DFT results

Q: What does MS2 give for an ultrathin sheet of 2H-WSSe [P6₃mc, no. 186] (2-layer slab) (remark: doubtful)?
A: The E_vac − E_CBM is 3.4 eV.

Task: estimate the DFT-LDA result for the (010) face of TaNbO₅ [P2₁/m, no. 11] (7.7 Å thick).
Answer: E_vac − E_CBM 4.4 eV

Task: estimate the DFT (PBEsol) result for the (010) surface of Nb2AsP [Imm2] (3.4 Å film).
Answer: E_vac − E_CBM 4.9 eV

Task: estimate the HSE03 result for the (110) face of ordered Mg₀.₅Zn₀.₅O [P4/mmm, no. 123] (4.2 Å thick).
Answer: E_vac − E_CBM 2.9 eV

Task: estimate the DFT-LDA result for the (010) face of HfO₂ (hafnium dioxide) [Pca2₁, no. 29] (5.1 Å thick).
Answer: E_vac − E_CBM 4.2 eV
When HfO2 (phase not stated) is measured, the electron affinity is 2.7 eV.

Task: estimate the r2SCAN+rVV10 result for the (110) face of 3C-aluminum nitride (4.6 Å thick).
Answer: E_vac − E_CBM 3.3 eV
Experiment gives AlN (P63mc) an electron affinity of 1.9 eV.

Task: estimate the hybrid DFT (HSE06) result for the (10-10) surface of wurtzite InP [P63mc] (7.2 Å film).
Answer: E_vac − E_CBM 3.6 eV
When InP (F-43m) is measured, the electron affinity is 4.37 eV (approximate value).

Task: estimate the rVV10 result for an ultrathin sheet of NbSnS₃Se [Cm, no. 8] (2-layer slab).
Answer: E_vac − E_CBM 5.7 eV